Within DFT (r2SCAN), NaCl-type indium arsenide is found to have an average Bader charge of In of 0.84 e and an average Bader charge of As of -0.84 e.
Within r2SCAN+rVV10, TaRbBr6 (space group F-43m) is found to have an average Bader charge of Rb of 0.88 e, an average Bader charge of Ta of 2.33 e and an average Bader charge of Br of -0.53 e.
Within DFT (r2SCAN), Ru3Mn8Ta (space group P3m1) is found to have an average Bader charge of Ta of 1.02 e, an average Bader charge of Mn of 0.11 e and an average Bader charge of Ru of -0.63 e.
Within DFT (r2SCAN), AuPdBa2 (space group P21/m) is found to have an average Bader charge of Ba of 1.18 e, an average Bader charge of Pd of -1.20 e and an average Bader charge of Au of -1.17 e.
IrLa4 (space group I41/amd) was studied in DFT (r2SCAN), where its average Bader charge of La equals 0.58 e and its average Bader charge of Ir equals -2.31 e.
delta-Pd2Al3 (space group P-3m1) was studied in DFT (r2SCAN), where its average Bader charge of Pd equals -2.63 e and its average Bader charge of Al equals 1.76 e.
Within r2SCAN+rVV10, KGe2Te4 (space group Cm) is found to have an average Bader charge of K of 0.81 e, an average Bader charge of Ge of 0.43 e and an average Bader charge of Te of -0.42 e.
Co3Ir (space group Imm2) was studied in DFT (r2SCAN), where its average Bader charge of Co equals 0.22 e and its average Bader charge of Ir equals -0.66 e.
C18H10F6 (space group P-1) was studied in r2SCAN+rVV10, where its average Bader charge of C equals 0.18 e, its average Bader charge of H equals 0.09 e and its average Bader charge of F equals -0.69 e.
Sc8RuSn2 (space group Immm) was studied in DFT (r2SCAN), where its average Bader charge of Sc equals 1.14 e, its average Bader charge of Ru equals -3.83 e and its average Bader charge of Sn equals -2.63 e.
InPd4Sr2Sb3 (space group P-4m2) was studied in DFT (r2SCAN), where its average Bader charge of Sr equals 1.43 e, its average Bader charge of Pd equals -0.71 e, its average Bader charge of In equals 0.36 e and its average Bader charge of Sb equals -0.12 e.
Within r2SCAN+U, MnO2 (space group Pbcn) is found to have an average Bader charge of Mn of 2.05 e and an average Bader charge of O of -1.03 e.
Within r2SCAN+U, pyrite-type nickel fluoride is found to have an average Bader charge of Ni of 1.51 e and an average Bader charge of F of -0.76 e.
DyLa2K3Te6 (space group C2/m) was studied in r2SCAN+rVV10, where its average Bader charge of K equals 0.79 e, its average Bader charge of La equals 1.76 e, its average Bader charge of Dy equals 1.81 e and its average Bader charge of Te equals -1.29 e.
AuPd3La2P4 (space group P-4m2) was studied in DFT (r2SCAN), where its average Bader charge of La equals 1.67 e, its average Bader charge of Pd equals -0.32 e, its average Bader charge of Au equals -0.40 e and its average Bader charge of P equals -0.50 e.
Co8LiO16 (space group P1) was studied in r2SCAN+U, where its average Bader charge of Li equals 0.92 e, its average Bader charge of Co equals 1.66 e and its average Bader charge of O equals -0.89 e.